DFT results

Formula & Space group & Theory & Remark & HfNbSe3Te–ZrNbSe3Te mixing energy (Pm endmembers as reference) [meV/atom] \\
\hline
ordered Hf0.5Zr0.5NbSe3Te & #6 & LDA & doubtful: it includes the strain energy of another functional's geometry & 2.327 \\